Q: What does MACE-MPA-0 (machine-learned potential) give for LaPtRhGe2 [P4/nmm, no. 129]?
A: The frequency of the lowest Γ-point optical mode (negative values denote imaginary frequencies) is 57.98 1/cm.

Task: estimate the PBEsol+SOC result for the (110) surface of Zr [Fm-3m] (11.0 Å film).
Answer: surface energy γ 1.83 J/m2
In experiments on Zr (α (hcp), P63/mmc), the mean surface energy is 1.9 J/m².

Q: What does r2SCAN+SOC give for magnesium-site calcium in Mg2AuAg [Fm-3m, no. 225] (1 out of 16) (remark: doubtful: it includes the strain energy of another functional's geometry)?
A: The substitution energy is 0.18 eV.

Task: estimate the PET-OMat-S (machine-learned potential) result for silver-site gold (site 4 of 5) in Ag5CuAl4 [Pm, no. 6] (1 out of 20).
Answer: substitution energy -0.50 eV

Q: What does r2SCAN+SOC give for the AuCu3In(001) surface [Imma, no. 74] (film thickness 19.1 Å) (remark: doubtful: it includes the strain energy of another functional's geometry)?
A: The surface energy γ is 1.25 J/m2.

Task: estimate the EV93 result for a neutral nitrogen-site vacancy (next to 4 Hf and 2 Ti) in HfZrTi2N4 [P4/mmm, no. 123] (periodic cell with 32 atoms).
Answer: density of states within about 0.4 eV of the Fermi energy 0.447 states/eV per atom

Q: What does SG4 give for Sc3Pt2Ag3 [P-62m, no. 189]?
A: The density of states within about 0.2 eV of the Fermi energy is 0.689 states/eV per atom.

Task: estimate the HSE06 result for a neutral Al vacancy in NaTl2AlF6 [Fm-3m] (40-atom cell) (remark: doubtful: the result may have an error that comes from the set-up or the analysis).
Answer: largest atomic spin magnetic moment 0.245 μB